- crystalline CdW/Al₂O₃, with 7 O/nm² at the interface: r²SCAN (remark: a learned potential made the glass; this method failed its lab check) EWF 4.856 eV
- La₂Zr₂O₇ (110) [Fd3̄m] on XeIF₇ (112) [I4/m]: r²SCAN+rVV10 separation work 0.70 J m-2, closest atomic contact across the interface 1.88 Å, potential step due to the interface dipole -0.74 eV
- crystalline ScWN2 on amorphous HfO2: r²SCAN (remark: a learned potential made the glass) vacuum work function of the electrode cleaved from the insulator 2.777 eV, unrelaxed work of separation 2.606 J m-2
- IrO₂ (100) [P4₂/mnm] on BP (110) [F4̄3m]: r²SCAN+rVV10 closest atomic contact across the interface 1.44 Å, potential step due to the interface dipole 0.40 eV
- Nb (110) on a ZrSiO₄ (100) substrate: r²SCAN+rVV10 metal–substrate distance 1.80 Å
- Zn₂SiO₄ (112̄0) [R3̄] on MgTiO₃ (101̄4) [R3̄]: r²SCAN+rVV10 separation work 1.67 J m-2, closest atomic contact across the interface 1.91 Å, potential step due to the interface dipole 0.95 eV
- W (110) on an AlN (112̄0) substrate: r²SCAN+rVV10 (remark: this method failed its lab check) ideal work of separation (W_sep) 2.60 J m-2, work of adhesion Wad (at most 2γ_metal) 2.60 J m-2, contact angle θ 110 degrees
- Pd₂Si (0001) [P6̄2m] on GaSe (0001) [P6₃/mmc]: r²SCAN+rVV10 closest atomic contact across the interface 2.59 Å, potential step due to the interface dipole 0.63 eV
- interface of Ge with Zn₀.₆₂₅Cd₀.₃₇₅S₀.₃₇₅Se₀.₆₂₅ on GaAs(110): HSE06 + SOC (remark: this method failed a lab check: barrier for electrons) conduction-band offset (Zn₀.₆₂₅Cd₀.₃₇₅S₀.₃₇₅Se₀.₆₂₅ minus Ge) -0.182 eV
- Al (111) on a LaGaO₃ (120) substrate: r²SCAN+rVV10 (remark: this method failed its lab check) ideal work of separation (W_sep) 1.17 J m-2, work of adhesion Wad (at most 2γ_metal) 1.17 J m-2, contact angle θ 82 degrees
- interface of CaTiO3 with CaTi0.5Zr0.5O3 on CaTi0.5Zr0.5O3(001): a dielectric-dependent hybrid + SOC (remark: this method failed a lab check: barrier for electrons) conduction-band offset (CaTi0.5Zr0.5O3 minus CaTiO3) 0.647 eV
- crystalline Mo3Hf on amorphous HfO2 with 2 O/nm² between them: r²SCAN with HSE06 band edges (remark: a learned potential made the glass; doubtful) hole Schottky barrier 4.019 eV